Tantalum at an interstitial site (Ta<sub>i</sub>) in zinc-blende GeSi in F-43m (Δμ<sub>i</sub> = 0 for all elements, relative to the elemental phases) was studied in r2SCAN with HSE06 band edges (remark: a lower state may be missing; not checked against measurements), where its defect formation energy at mid-gap equals 3.47 eV and its favored charge state for the Fermi level at the gap center equals 0.00 e.

Within DD-PBE0 on HSE06 geometries, the gallium self-interstitial (Ga<sub>i</sub>) in 3C-gallium phosphide (charge +2, spin 1/2, about Td symmetry, nucleus: Ga with 4 P at 2.34 to 2.45 Å, 4.86 Å from the atom with the most spin, mean of 4 alike) (remark: the isotropic part lacks core polarization) is found to have an isotropic hyperfine parameter a(⁶⁹Ga) of 168 MHz and a Ga-69 dipolar hyperfine constant A<sub>dip</sub> (A∥ = A<sub>iso</sub> + 2A_dip) of 16.8 MHz.

The reaction Sc(CO)* + CO(g) → Sc(CO)2* at a top Sc atom (originally bonded to 5 F) on ScF<sub>3</sub>(100), fivefold site (lateral cell area of 1.62 nm²) was studied in ωB97M-V//r2SCAN+rVV10 (remark: not checked against measurements; a state may be metastable), where its reaction energy for uptake of the ligand equals 0.49 eV.

(cyclopentadienyl)tris(dimethylamido)hafnium adsorbed on hydroxylated monoclinic ZrO2(-111), with 4.5 bridging OH per nm² (1.33 nm² cell, gas at 10 Pa) was studied in transition-state theory on HSE06-D3(BJ)//r2SCAN+rVV10 (remark: not checked against measurements; a lower, reacted state exists; includes a rearrangement of the surface), where its log10(equilibrium coverage) of the molecularly adsorbed species at 250 °C, as a fraction of sites and with reactions neglected equals -4.7.

Within r2SCAN, Zn-doped GaN (P63mc, 1.39% of Ga sites substituted, 6.1×10²⁰ cm⁻³) (periodically repeated neutral dopants, lattice constants fixed at the undoped r2SCAN values, no SOC) (remark: the same calculation in HSE06 missed its lab check) is found to have an upward shift of the absorption onset energy of 0.082 eV.

Within PBEsol on rescaled r2SCAN geometries, oxygen at an interstitial site (O<sub>i</sub>) in hafnium nitride in Fm-3m (1 bar O<sub>2</sub> atmosphere, in the absence of compound formation) (remark: not checked against measurements; beyond the dilute limit, so only a formal value) is found to have a log10 of the oxygen solubility (atoms per host atom) at 100 °C of -1.4.

Within r2SCAN, a Ga atom (bonded to 4 O; to 5 O without the defect; 3.14 Å from the defect) at an O vacancy holding two H (charge 0; as two H on metals; the missing O was bonded to 3 Ga; nearest metals Ga at 1.7 Å, Ga at 1.9 Å, Ga at 2.1 Å, Ga at 2.9 Å and Ga at 3.2 Å) in Ga<sub>2</sub>O<sub>3</sub> (amorphous) (remark: such values missed their lab check; a learned potential made the glass) is found to have a ⁷¹Ga NMR quadrupolar coupling parameter C_Q of 21.6 MHz and a quadrupole asymmetry parameter η of 0.56.

Within RPBE//rev-vdW-DF2, Si₂Cl₆(a) → SiCl₂SiCl₃(a) + Cl(a) on Si-terminated CoSi₂(111) predosed to a coverage of 2.7 Co atoms/nm² (periodic surface cell of 1.12 square nanometres) (remark: DFT didn't follow the whole path; the saddle is mainly another motion than the bond's breaking; it binds differently on the clean surface) is found to have an E<sub>TS</sub>(covered) − E<sub>TS</sub>(clean), both relative to the gas phase of -1.21 eV.